According to AMSET (r2SCAN's bands fitted to HSE06's, with spin-orbit coupling), Y2CBr2 in P-3m1 has a thermoelectric power from AMSET for 10¹⁹ electrons/cm³ at 300 K of -303 μV/K, an electron conductivity σ_n at 300 K (10¹⁹ electrons/cm³, AMSET) of 105 S/cm, a polar optical phonon scattering rate of electrons in the pure crystal at 300 K of 63.2 per ps and a polar optical phonon (POP) fraction of intrinsic electron scattering at 300 K of 96 %.

According to r2SCAN, Ti3MoC4 in Pm-3m has a volumetric mass density of 5.90 g/cm³, an E_coh per atom of 7.03 eV atom⁻¹ and a DOS(E_F) of 0.33 per eV per atom.